DFT results

formula, symmetry, case, theory, remark, highest zone-center phonon frequency [cm-1]
Hg2GeSiAs4, I-42m, on the lattice of Cd2GeSiAs4, PET-MAD-S 1.6 (machine-learned potential), without LO-TO splitting, 372
TiMo2Se6, P3m1, -, HSE06+D3(BJ), without LO-TO splitting, 381
BaSrIr4Ge4, Cmmm, on the lattice of SrCaIr4Ge4, GGA-PBEsol, without LO-TO splitting, 272
Cd3Hg2Zn2Se7, R3m, -, GGA-PBEsol, without LO-TO splitting, 221